Computed values

rMS-RPBEl run on Y3Sc2 in R-3m, (11-20) face, slab thickness = 3.4 Å (remark: doubtful: it includes the strain energy of another functional's geometry) finished: specific surface energy = 1.18 J/m2
r²SCAN+D3(BJ)-ATM run on Cs2Al2P2O9 in P-1, zinc replacing aluminum (ZnAl), substitution level 1/4 finished: theoretical largest energy gap near the Fermi level = 5.315 eV, theoretical HOMO-LUMO energy gap ΔE_HL = 0.161 eV
r²SCAN+D3(BJ)-ATM run on GaAlNP in Pmc21, (110) face, slab thickness = 12.1 Å finished: conduction band minimum below the vacuum level = 3.86 eV
HSE06+D3(BJ) run on 2H-WS2 in P63/mmc, germanium replacing sulfur (GeS), substitution level 1/16 finished: substitutional energy = 4.12 eV
r²SCAN run on GaB2P3 in P3m1, Zn substituting for Ga (site 1 of 2), 1 in 8 finished: unit-cell edge length a = 3.393 angstrom, lattice parameter c = 17.12 angstrom, ⟨d⟩ from the doped site to its 4 NNs = 2.234 angstrom, ΔV_atom/V_atom = -0.663 %
r²SCAN+rVV10 run on YNiP2 in I-4m2, (100) face, slab thickness = 3.8 Å finished: work function = 4.01 eV
r²SCAN+rVV10 run on CrIr5 in P4/mmm finished: density of states N(E) averaged over approximately E_F ± 0.2 eV = 0.866 states/eV per atom
HSE06 run on D024 TiPt3, palladium replacing platinum (PdPt) (site 1 of 2), substitution level 1/24 finished: substitutional energy = 0.17 eV